* Ca5Sr (C2/m), (100) facet, 13.0 Å thick film: PET-OMat-S (machine-learned potential) surface energy γ 0.34 J/m2
* Cu2SrSb2 (P4/nmm), (110) facet, 6.8 Å thick film: DFT-r2SCAN surface energy γ 0.64 J/m2
* TaNb3 (Fm-3m), (110) surface, 6.9 Å film: DFT-PBEsol surface energy γ 2.40 J/m2
* orthorhombic calcium titanate (Pnma), (100) facet, 8.2 Å thick film: rigid-ion Morse (force field) surface energy γ 1.67 J/m2
* Al2CS (R3m), (11-20) facet, 3.4 Å thick film: PET-MAD-S 1.6+D3(BJ) (machine-learned potential) surface energy γ 0.91 J/m2
* Al3P2As (P3m1), (11-20) surface, 7.8 Å film: MACE-MPA-0 (machine-learned potential) surface energy γ 0.75 J/m2
* anti-Ruddlesden-Popper Ca4P2O, (100) facet, 4.5 Å thick film: PBE+D4 (remark: doubtful: it includes the strain energy of another functional's geometry) surface energy γ 0.75 J/m2
* ZnCd2Te3 (P3m1), (11-20) facet, 6.8 Å thick film: AM05 (remark: doubtful: it includes the strain energy of another functional's geometry) surface energy γ 0.25 J/m2
* AlIn2P2As (Imm2), (010) facet, 12.4 Å thick film: DFT-r2SCAN (remark: doubtful: it includes the strain energy of another functional's geometry) surface energy γ 0.73 J/m2
* GeSiN2O (Cc), (010) facet, 8.5 Å thick film: DFT (LDA) (remark: doubtful: it includes the strain energy of another functional's geometry) surface energy γ 2.07 J/m2
* rock salt lithium bromide (Fm-3m), (001) facet, 8.3 Å thick film: DFT-r2SCAN surface energy γ 0.16 J/m2
* barium carbonate (Pnma), (001) facet, 8.9 Å thick film: PBE+D3(BJ) surface energy γ 0.66 J/m2
* hexagonal La2O3 (P-3m1), (0001) surface, 6.0 Å film: SevenNet-l3i5 (machine-learned potential) surface energy γ 0.63 J/m2
* chalcopyrite zinc germanium phosphide (I-42d), (110) facet, 5.8 Å thick film: DFT-PBEsol surface energy γ 0.91 J/m2
* geikielite (MgTiO3) (R-3), (0001) surface, 4.6 Å film: DFT (LDA) (remark: doubtful: it includes the strain energy of another functional's geometry) surface energy γ 1.35 J/m2
* ordered InP0.8Sb0.2 (R3m), (11-20) facet, 8.5 Å thick film: PET-OMat-S+D3(BJ) (machine-learned potential) surface energy γ 0.67 J/m2
* wurtzite aluminum antimonide (P6_3mc), (10-10) facet, 15.1 Å thick film: DFT-PBEsol surface energy γ 0.55 J/m2
* CdZn4Se3Te2 (R3m), (11-20) surface, 6.2 Å film: optB88-vdW (remark: doubtful: it includes the strain energy of another functional's geometry) surface energy γ 0.44 J/m2
* Rh (Fm-3m), (111) surface, 4.4 Å film: DFT-PBEsol surface energy γ 2.42 J/m2
* fluorite-type iron disilicide, (111) facet, 15.6 Å thick film: WC (remark: doubtful: it includes the strain energy of another functional's geometry) surface energy γ 1.53 J/m2
* ZnCdMg2O4 (Amm2), (010) facet, 4.0 Å thick film: DFT-r2SCAN surface energy γ 3.25 J/m2
* ordered InP0.4As0.6 (R3m), (11-20) facet, 4.2 Å thick film: MACE-MPA-0+D3(BJ) (machine-learned potential) surface energy γ 0.62 J/m2
* MgLuYAl (F-43m), (110) surface, 5.1 Å film: DFT-PBE (remark: doubtful: it includes the strain energy of another functional's geometry) surface energy γ 1.11 J/m2
* C49 titanium disilicide, (100) facet, 7.1 Å thick film: RPBE (remark: doubtful: it includes the strain energy of another functional's geometry) surface energy γ 1.81 J/m2
* NiCoAsSb (P3m1), (11-20) facet, 5.6 Å thick film: DFT-PBE (remark: doubtful: it includes the strain energy of another functional's geometry) surface energy γ 1.06 J/m2
* LiCrRu2 (Fm-3m), (110) surface, 10.3 Å film: DFT (LDA) (remark: doubtful: it includes the strain energy of another functional's geometry) surface energy γ 2.57 J/m2
* rock salt indium monotelluride, (110) facet, 17.4 Å thick film: DFT (LDA) (remark: doubtful: it includes the strain energy of another functional's geometry) surface energy γ 0.53 J/m2
* Al2Ga (C2/c), (001) facet, 4.6 Å thick film: DFT-PBEsol surface energy γ 0.81 J/m2
* W2Ta (Fmmm), (001) facet, 6.7 Å thick film: DFT-PBEsol surface energy γ 3.62 J/m2
* magnesium oxide (Fm-3m), (001) facet, 10.5 Å thick film: DFT-PBE (remark: doubtful: it includes the strain energy of another functional's geometry) surface energy γ 0.84 J/m2 [experimental value: surface energy 1.2 J/m² ((001) face, extrapolated to 0 K)]
* Nb2SC MAX phase (P63/mmc), (11-20) surface, 4.9 Å film: DFT-r2SCAN (remark: doubtful: it includes the strain energy of another functional's geometry) surface energy γ 1.89 J/m2
* copper gallium sulfide (Pmn2_1), (100) facet, 5.7 Å thick film: r2SCAN+D3(BJ)-ATM surface energy γ 0.55 J/m2